Computed values

[PBEsol ΔSCF on r²SCAN+rVV10 geometries] bare, unpassivated (110) NiAl, surface Al atom (bonded to 6 Ni and 4 Al, and to F of the adsorbate; 0.1 Å above the adsorbate-free surface's top heavy atom; Al-Ni 2.46 to 2.62 Å, Al-Al 2.88 to 3.01 Å, Al-adsorbate F 1.70 Å; one of 2 alike) beside reacted SF6 (split into F3S (on Ni) and 3 × F (on Al)), coverage 1.08 per nm² (remark: its lab check passed, but had no case like this; its calibration, in a metal, may not carry over; other products may be lower): Al 2p3/2 core-level binding energy relative to EF (calibrated against one experimental peak) = 72.76 eV
[r²SCAN+rVV10] a-HfO2 with an OH site density of 6.7 sites/nm², bis(cyclopentadienyl)dimethylhafnium adsorbed, 1.19 nm² cell (remark: one patch of a glass that a learned potential made): Δμz of the cell on adsorption, with z along the outward normal and positive meaning positive end outward = -0.07 e Å, zero-point correction to the adsorption energy, ΔE_ZPE = 0.03 eV, harmonic adsorption entropy at 250 °C and 1 bar = -190 J/(mol K)
[r²SCAN with half a core hole] amorphous In-Ga-Zn oxide (In:Ga:Zn = 5:1:6), O atom (neighbours Zn at 1.91 Å (which has 4 O), Zn at 1.95 Å (4 O), Zn at 1.96 Å (5 O), Zn at 2.34 Å (5 O)), defect-free, quenched sample 1, 1 eV broadening, energy scale calibrated to ZnO's measured peak (remark: such values missed their lab check; a learned potential made the glass): onset energy of the oxygen K-edge NEXAFS spectrum at the 0.25 Mb level = 531.61 eV, center of mass of the O K-edge XAS spectrum between 528 and 548 eV = 538.82 eV, energy of the 1st of 2 peaks in the oxygen K-edge X-ray absorption spectrum = 534.6 eV, energy of the 2nd of 2 peaks in the O K-edge XANES = 545.5 eV
[r2SCAN] polar Pca2₁ phase of Hf0.5Zr0.5O2 with 6.25 cat.% Gd and compensating vacancies on 1.56% of O sites, (001) film at -1% biaxial strain, one quasi-random Hf15Zr15Gd2O63 cell, single domain, axis 1 the long one and 3 along the polarization as counted from fluorite (remark: not checked against measurements): piezoelectric tensor element e33 = -1.06 C/m², piezoelectric tensor element e31 = -1.13 C/m², piezoelectric tensor element e32 = -1.59 C/m², piezoelectric tensor element e15 = -0.13 C/m², piezoelectric tensor element e24 = 0.72 C/m²
[r2SCAN] interstitial H near the interface of monoclinic HfO2(001) on amorphous SiO2, 2.3 Å into the monoclinic HfO2 from interface 2, bonded to 1 O at charge +1, bonded to 2 Hf at charge -1 (remark: one site in one model; one charge is only metastable; its depth differs with its charge; the same calculation in HSE06 missed its lab check): ε(+1/0) − E_VBM (monoclinic HfO2) = 5.44 eV
[PBEsol (partly with r²SCAN force constants) + T-matrix and Boltzmann transport] monoclinic Ga2O3, S substitutional on O, threefold (two octahedral Ga neighbors) O site, neutral, 1e20 defects/cm³, averaged over directions (remark: the same calculation in r2SCAN missed its lab check): LTC at 300 K with a 20 nm boundary MFP = 5.41 W/mK, LTC at 300 K with a 100 nm boundary MFP = 8.71 W/mK, LTC at 300 K with a 1000 nm boundary MFP = 13.1 W/mK
[r²SCAN+rVV10//rev-vdW-DF2] CH3N* → CH2N* + H* on the Si-terminated C54-TiSi2(111) surface (remark: the same calculation in rev-vdW-DF2 missed its lab check): intrinsic activation energy of the surface step, from the adsorbed reactant = 1.17 eV
[RPBE on r²SCAN geometries] niobium interstitial in amorphous Ta2N, relaxed from the largest voids, mean over sites (remark: not checked against measurements; a learned potential made the glass; the glass settled further at some sites): E_sol vs. bulk Nb = -0.16 eV
[rev-vdW-DF2//r²SCAN+rVV10] amorphous SiO2 with 4.1 OH per nm², reaction [CH3O3S]* + HfCl4 → Cl* + [CH3O3S]HfCl3 at a full inhibitor layer of methanesulfonic acid (bound by MeSO3H + OH* → CH3SO3* + H2O; 3.4 per nm²), less one molecule per cell,, 1.45 nm² cell (remark: not checked against measurements; one patch of a glass that a learned potential made; the separated products may be too high; the slab has a lower form): ΔE_rxn (separated reactants → separated products) = 0.28 eV
[r2SCAN] PtSi (Pnma), freestanding nanowire (growth direction [010], diameter 0.46 nm), 4 atoms per repeat, as Pt2Si2: fraction of bulk bonds broken in the ideal cut (bond cutoff 2.9 Å) = 50 %, proportion of under-coordinated atoms in the unrelaxed, as-cut geometry = 100 %
[r2SCAN] hexagonal close-packed Ru, substitutional Zn impurity (remark: the same calculation in PBEsol missed its lab check): P_min, lowest principal value of the elastic dipole tensor Pij (P > 0 for expansion) = -0.3 eV, middle principal value of the elastic dipole tensor Pij (positive = expands the crystal) = -0.3 eV, elastic dipole tensor, max. principal value (> 0 for expansion) = 2.6 eV
[RPBE//PBE0-D3(BJ)] the gas-phase reaction AlH2(hfac) → AlH2 + hfac, hfac: hexafluoroacetylacetonate (remark: not checked against measurements): ΔHr(T = 298 K) = 506.7 kJ/mol
[HISS] O-vacancy defect near the interface of an amorphous Al2O3 film on amorphous In3GaZn2O8, 0.4 Å into the amorphous In3GaZn2O8 from interface 1, total charge 0, reaction: the O vacancy + H2 → 2 H on its cations (remark: one path at one site in one model; not checked against measurements): initial-state energy relative to the isolated neutral site and gas-phase H2 = 0.34 eV, ΔETS vs. neutral site + H2(g) = 1.30 eV, EFS − E(site⁰) − E(H2, gas) = -0.36 eV
[rev-vdW-DF2] reaction OH* → H* + O* on Si-terminated tetragonal MoSi2(112) precovered with 14.5 O per nm², 1.24 nm² cell (remark: this method missed its lab check on clean surfaces' barriers; the surface itself rearranges; the layer has a lower arrangement that the search missed; counts from the reactant's rearranged layer; the top may be too high, as its layer is in a higher form than the reactant's; may include a further rebuilding of the surface): reverse activation energy relative to the separately adsorbed products = 1.54 eV
[LAK ΔSCF on r²SCAN geometries] amorphous In-Zn-O with In:Zn = 5:1, In atom (neighbours O at 2.01, 2.14, 2.19 and 2.25 Å; H at 1.83 Å; nearest metal In at 3.22 Å; 1.83 Å from the defect) at an O vacancy holding one H (charge +1; as H on metal; the missing O was bonded to 3 In and 1 Zn; nearest metals In at 2.0 Å, Zn at 2.5 Å, In at 2.6 Å, In at 2.8 Å and In at 3.0 Å) (remark: not checked against measurements; a learned potential made the glass; without the cell's charged background, about 0.2 eV higher per unit of positive charge): In 3d binding energy relative to the average for indium in the defect-free film = 0.41 eV
[ωB97M-V/C-PCM//B3LYP-D4] aqueous-phase hydrolysis of the In-P linkage by water in the In(OH)2(H2O)-PH2 cluster representing InP, 4 further explicit waters, in pure water, hydrolysis (remark: this method missed its lab check; the change with temperature is unreliable; rough, as its top isn't a saddle; the metal has fewer neighbors than in many solids, so may react far more easily than its film; the metal may hold too few waters; ωB97M-V's barriers on metals are below measured ones): per-bond log10 TST rate (rate in s⁻¹) in water alone at T = 80 °C = -7.6, per-bond log10 TST rate (rate in s⁻¹) in water alone at T = 160 °C = -5.6
[r2SCAN] amorphous InGaZnO4 with a low mass density of 5.53 g cm⁻³, O atom (bonded to 1 In, 1 Ga and 1 Zn; 2.73 Å from the defect) at an O vacancy (charge 0; the missing O was bonded to 1 Ga and 2 Zn; nearest metals Zn at 1.7 Å, Ga at 1.9 Å, Zn at 2.5 Å, Zn at 3.3 Å and Ga at 3.8 Å) (remark: such values missed their lab check; a learned potential made the glass; it may ionize in a larger cell): ¹⁷O QCC (C_Q) = 5.49 MHz, EFG asymmetry parameter η = 0.44
[rev-vdW-DF2] one F-for-Si substitution 3.0 Å deep in NiSi2(111) with Si termination, F relaxes off the site (remark: this method missed its lab check on pure metals): formation energy of substitutional F on the Si site relative to HF(g) − 1/2 H2(g) and Si(s) = 1.38 eV, segregation energy ΔE_seg referenced to a like site 4.6 Å beneath the surface (negative values favour this site) = -0.29 eV
[r²SCAN + Boltzmann transport with a constant mean free path] SrRh6As4 (P-6m2), r2SCAN structure (remark: not checked against measurements): three-axis-averaged transverse orbital Δρ/ρ(0) at Bℓ = 100 T nm (ℓ the mean free path) = 1.3 %, three-axis-averaged transverse orbital Δρ/ρ(0) at Bℓ = 1000 T nm (ℓ the mean free path) = 39 %, longitudinal orbital MR ratio [ρ(B) − ρ(0)]/ρ(0) at Bℓ = 100 T nm, three-axis mean = 0.70 %, longitudinal orbital MR ratio [ρ(B) − ρ(0)]/ρ(0) at Bℓ = 1000 T nm, three-axis mean = 15 %
[HISS] As replacing In near the interface of Al2O3 on In-terminated InAs(001), 6.8 Å into the InAs from interface 1, the upper cation-terminated (001) face of InAs against Al2O3, at a site bonded to 4 As (remark: one site in one model; the same calculation in HSE06 missed its lab check): Fermi level position above the InAs VBM where the stable charge state changes between +2 and +1 = 0.55 eV
[CCSD(T)//ωB97X-D3(BJ)] electron-impact ion-pair formation from gas-phase CH2ClI giving CH2I⁺ and Cl⁻ (remark: not checked against measurements): 0 K thermochemical threshold energy = 8.04 eV
[PBE0-D3(BJ)//ωB97X-D3(BJ)] gaseous ZnMe(NEtMe), name: (ethylmethylamido)(methyl)zinc (remark: not checked against measurements): ionisation energy (vertical) = 7.31 eV, adiabatic ionisation potential (AIP) = 7.11 eV
[r2SCAN] beta-Si3N4 (P63/m), Pb substitutional on Si: d_min(Pb–N), q = 0 = 2.03 Å, lead displacement from the lattice site in the 0 charge state = 0.11 Å, d_min(Pb–N), q = -2 = 2.23 Å, lead displacement from the lattice site in the -2 charge state = 1.93 Å
[harmonic transition-state theory on rev-vdW-DF2] surface reaction Cp(ads) → CHCHCHCHCH(ads) on W(110) (remark: this method missed its lab check on barriers): log10(kf/s⁻¹) at 200 °C = 8.3, log10(kf/s⁻¹) at 300 °C = 9.1, log10(kf/s⁻¹) at 400 °C = 9.6, log10 of the reverse rate constant in s⁻¹ at 300 °C = 2.0
[HSE06] extra H atom at an interstitial site near the amorphous ZrO2/amorphous Al2O3 interface, 0.6 Å into the amorphous Al2O3 from interface 1, bonded to 1 O at charge +1, bonded to 2 Zr at charge -1 (remark: one site in one model; this method missed its lab check): U_eff (q = 0) = -3.24 eV
[r²SCAN+rVV10] adsorbate-free Pt(111), reaction MoO2Cl2 → MoO2Cl* + Cl* (dissociative adsorption), 1.07 nm² cell (remark: not checked against measurements; its electronic state is in doubt): energy of reaction, from isolated reactants to product = -1.64 eV, energy of the product at the best site found, relative to the separated reactants = -1.92 eV
[r²SCAN-D4//ωB97X-D3(BJ)] gas-phase dissociation AlH2(iPr) → AlH(iPr) + H (remark: not checked against measurements): bond dissociation energy at 0 K = 3.39 eV
[LAK on r²SCAN geometries] a-InGaZnO (In:Ga:Zn = 3:1:2), In atom (bonded to 5 O; to 6 O without the defect; 2.47 Å from the defect) at an O vacancy holding two H (charge +2; as one H on metal and a hydroxyl; the missing O was bonded to 4 In; nearest metals In at 2.0 Å, In at 2.2 Å, In at 2.3 Å, In at 2.5 Å and Ga at 3.5 Å) (remark: such values missed their lab check, which had only other elements; a learned potential made the glass; includes a lasting rearrangement of the glass): indium-115 quadrupolar coupling C_Q = 175 MHz
[rev-vdW-DF2//r²SCAN+rVV10] H-terminated Si0.5Ge0.5(100)-(2×1) with one H per dimer atom, etch step (*Si)2Ge(OH)2 + H2O(g) + H2O(g) → (*Si)Ge(OH)3 + *SiH + H2O(g) (H2O breaking the Ge-Si back bond, with a second H2O as the proton's relay; once the site has reacted with 1 H2O), at the Ge that starts bonded to O at 1.79, O at 1.81, Si at 2.40 and Si at 2.41 Å, whose 2.40 Å bond breaks, 1.22 nm² cell (remark: r2SCAN+rVV10 missed its lab check on barriers; one random arrangement of the alloy): activation barrier relative to the adsorbed reactants = 2.26 eV, ETS (relative to separated reactants) = 1.20 eV, backward barrier from the surface-bound products = 1.51 eV
[HSE06//r²SCAN+rVV10] initially adsorbate-free anatase TiO2(101) with 3.4 × 10¹⁴ O atoms/cm² replaced, 2 F for each O, 1.16 nm² cell: HOMO level of the slab relative to vacuum = -9.89 eV, E_LUMO − E_vac of the slab = -6.00 eV
[ωB97X-D3(BJ)] the transition state of the gas-phase ligand exchange MoF6 + BCl3 → MoClF5 + BCl2F, singlet path, step 2 of 2: magnitude of the imaginary wavenumber = 144 cm⁻¹, sum of Hirshfeld atomic charges Σq over the fragment from reactant 1 = 0.10 e
[optB88-vdW//rev-vdW-DF2] Ru2Si3 (Pbcn): enthalpy of formation at 298 K (harmonic approximation) = -0.506 eV/atom